| Crystal | Space group | Method | Result |
|---|---|---|---|
| La₂SnTe | C2/c | r2SCAN+rVV10 | stiffness coefficient c44 16.6 GPa; stiffness coefficient c55 17.2 GPa; stiffness coefficient c66 58.7 GPa; stiffness coefficient c15 0.5 GPa; stiffness coefficient c25 -0.8 GPa; stiffness coefficient c35 1.1 GPa |
| Mo₃Co₃N | Fd-3m | r2SCAN meta-GGA | stiffness coefficient c11 419 GPa; stiffness coefficient c12 176 GPa; stiffness coefficient c44 97.3 GPa |
| Ca₃FeRhO₆ | R-3c | r2SCAN+U | stiffness coefficient c11 221 GPa; stiffness coefficient c12 94.4 GPa; stiffness coefficient c13 80.0 GPa; stiffness coefficient c33 279 GPa; stiffness coefficient c44 65.1 GPa; stiffness coefficient c14 14.7 GPa |
| Hf₂NiRuSb₂ | I-42d | r2SCAN meta-GGA | stiffness coefficient c11 253 GPa; stiffness coefficient c12 95.7 GPa; stiffness coefficient c13 95.5 GPa; stiffness coefficient c33 251 GPa; stiffness coefficient c44 75.2 GPa; stiffness coefficient c66 74.8 GPa |
| Zr₂PdPtCu₂In₂ | P-4m2 | r2SCAN meta-GGA | stiffness coefficient c11 225 GPa; stiffness coefficient c12 81.7 GPa; stiffness coefficient c13 135 GPa; stiffness coefficient c33 171 GPa; stiffness coefficient c44 69.7 GPa; stiffness coefficient c66 18.0 GPa |
| C14H14F2N2NiO10S2 | P-1 | r2SCAN+rVV10 | stiffness coefficient c24 0.9 GPa; stiffness coefficient c25 -0.1 GPa; stiffness coefficient c26 -0.5 GPa; stiffness coefficient c34 2.4 GPa; stiffness coefficient c35 1.1 GPa; stiffness coefficient c36 -3.1 GPa |
| Mo(SO₄)₂ | P-1 | r2SCAN+U+rVV10 | stiffness coefficient c11 152 GPa; stiffness coefficient c12 10.6 GPa; stiffness coefficient c13 23.3 GPa; stiffness coefficient c22 28.7 GPa; stiffness coefficient c23 8.8 GPa; stiffness coefficient c33 25.5 GPa |
| pyroxmangite (manganese metasilicate) | P-1 | r2SCAN+U | stiffness coefficient c24 7.2 GPa; stiffness coefficient c25 -4.9 GPa; stiffness coefficient c26 3.8 GPa; stiffness coefficient c34 18.7 GPa; stiffness coefficient c35 12.4 GPa; stiffness coefficient c36 1.2 GPa |